Compound  Space group  Method  Result
Rb3Cu2PdF9  C2  r2SCAN+U  n(F 2p) per atom summed over filled states 5.7; occupied F 2p band center relative to the valence band maximum -3.52 eV
Y2Pd5Ga3  Cmc21  r²SCAN  n(Y 4d) per atom summed over filled states 2.0; EF-referenced center of mass of the occupied Y 4d partial DOS -2.66 eV; n(Pd 4d) per atom summed over filled states 9.3; EF-referenced center of mass of the occupied Pd 4d partial DOS -3.29 eV; n(Ga 4s) per atom summed over filled states 1.2; EF-referenced center of mass of the occupied Ga 4s partial DOS -6.79 eV